[PET-OMat-S (machine-learned potential)] Al3GaSb2As2 (space group Pm), +2% [010] uniaxial strain, lateral dimensions fixed: energy relative to the unstrained cell = 3.140 meV/atom, uniaxial stress, positive in tension = 1.857 GPa
[r²SCAN+rVV10] PbZnSSe (space group P3m1): calculated smallest direct gap = 1.679 eV